Simulation summary

DFT-r2SCAN run on BaRhCuSb2 (space group No. 129) finished: elastic modulus c11 = 125 GPa, elastic modulus c12 = 47.9 GPa, elastic modulus c13 = 58.9 GPa, elastic modulus c33 = 120 GPa, elastic modulus c44 = 37.7 GPa, elastic modulus c66 = 31.9 GPa
DFT-r2SCAN run on BaCaPtGa (space group No. 38) finished: elastic modulus c11 = 66.7 GPa, elastic modulus c12 = 17.3 GPa, elastic modulus c13 = 14.8 GPa, elastic modulus c22 = 52.4 GPa, elastic modulus c23 = 20.4 GPa, elastic modulus c33 = 31.1 GPa
r²SCAN+U run on ZnNiPt2O6 (space group No. 65) finished: elastic modulus c44 = 22.4 GPa, elastic modulus c55 = 64.8 GPa, elastic modulus c66 = 110 GPa
r²SCAN+rVV10 run on SnAsSe4 (space group No. 12) finished: elastic modulus c11 = 28.6 GPa, elastic modulus c12 = 19.8 GPa, elastic modulus c13 = 24.9 GPa, elastic modulus c22 = 101 GPa, elastic modulus c23 = 34.2 GPa, elastic modulus c33 = 79.9 GPa
DFT-r2SCAN run on La2O2(O2) (space group No. 12) finished: elastic modulus c11 = 198 GPa, elastic modulus c12 = 108 GPa, elastic modulus c13 = 89.2 GPa, elastic modulus c22 = 198 GPa, elastic modulus c23 = 97.6 GPa, elastic modulus c33 = 180 GPa
r²SCAN+rVV10 run on Co2PdTa4S12 (space group No. 12) finished: elastic modulus c46 = -1.1 GPa
DFT-r2SCAN run on CaIr5Zn7 (space group No. 44) finished: elastic modulus c11 = 280 GPa, elastic modulus c12 = 131 GPa, elastic modulus c13 = 90.0 GPa, elastic modulus c22 = 269 GPa, elastic modulus c23 = 62.7 GPa, elastic modulus c33 = 252 GPa
r²SCAN+rVV10 run on BaGa2GeSe6 (space group P1) finished: elastic modulus c44 = 19.0 GPa, elastic modulus c55 = 9.4 GPa, elastic modulus c66 = 16.6 GPa, elastic modulus c14 = 4.9 GPa, elastic modulus c15 = -1.7 GPa, elastic modulus c16 = 6.0 GPa